According to PBE+D3(BJ), ZrS2 (space group P-3m1) has a total-energy difference E − E_P42/nmc of -174.6 meV per atom.